At the r2SCAN+rVV10 level, Ca-substituted m-phase ZrO2 (P21/c) with a Ca cation fraction of 3.12% and a compensating O-vacancy fraction of 1.56% (on a (111) polar-phase template at +3% epitaxial strain, in its own energetically favored orientation, one Zr31CaO63 quasirandom configuration) shows a mean Born effective charge of Ca of 2.59 e, a mean Born effective charge of Zr of 5.28 e and a mean Born effective charge of O of -2.64 e.

At the r2SCAN+rVV10 level, polar orthorhombic Hf0.5Zr0.5O2 (space group 29) with cation-site Ca at 3.12% and compensating O vacancies on 1.56% of the O sublattice ((001) film, +1% epitaxial strain, one Zr16Hf15CaO63 SQS supercell) shows a mean Born effective charge of Ca of 2.53 e, a mean Born effective charge of Hf of 5.22 e, a mean Born effective charge of Zr of 5.30 e and a mean Born effective charge of O of -2.63 e.

According to r2SCAN+rVV10, polar orthorhombic Hf0.5Zr0.5O2 (space group 29) with cation-site Ca at 6.25% and compensating O vacancies on 3.12% of the O sublattice ((001) film, 0% epitaxial strain, one Hf15Zr15Ca2O62 SQS supercell) has a mean Born effective charge of Ca of 2.54 e, a mean Born effective charge of Hf of 5.18 e, a mean Born effective charge of Zr of 5.27 e and a mean Born effective charge of O of -2.61 e.

At the r2SCAN+rVV10 level, polar orthorhombic HfO2 (space group 29) with cation-site Ca at 3.12% and compensating O vacancies on 1.56% of the O sublattice ((001) film, -2% epitaxial strain, one Hf31CaO63 SQS supercell) shows a mean Born effective charge of Ca of 2.57 e, a mean Born effective charge of Hf of 5.18 e and a mean Born effective charge of O of -2.59 e.